Computed values

a free-standing (100) film of 6 cation layers cut from antipolar orthorhombic (Pbca) ZrO2, indexed on a 10.1 × 5.3 × 5.1 Å cell, with 1 × (3 O replaced by 2 N) on each face per 27 Å² cell by r2SCAN on r2SCAN+rVV10 geometries (remark: not checked against measurements; the bare film is only metastable) → oxygen-to-nitrogen exchange reaction energy of the bare film with NH3, evolving H2O, per 3 O replaced by 2 N (negative when favoured) 4.966 eV